Computed values

We ran RPBE on Si6GeC3Sn2 [Cm] (remark: doubtful: it includes the strain energy of another functional's geometry) and found that its excess enthalpy over a mechanical mixture of Cm Si3Ge2Sn and Cm Si3C2Sn is -74.48 meV per atom.